With LAK on r²SCAN geometries, we obtain for an O atom (neighbours Ga at 1.88 Å (which has 3 O), Ga at 1.91 Å (4 O), Zn at 2.11 Å (4 O); 2.83 Å from the defect) at an O vacancy holding one H (charge 0; as H on metal; the missing O was bonded to 1 Ga and 3 Zn; nearest metals Zn at 2.0 Å, Zn at 2.0 Å, Ga at 2.0 Å, Zn at 2.1 Å and Zn at 3.6 Å) in non-crystalline Ga-Zn oxide of metal composition Ga:Zn = 1:1 (remark: a learned potential made the glass; this form is never the stable one in HSE06) a l = 0 component of the spin population in the atom's PAW augmentation sphere of 0.011 electrons and a n<sub>p</sub>↑ − n<sub>p</sub>↓ within the atomic PAW sphere of 0.090 electrons.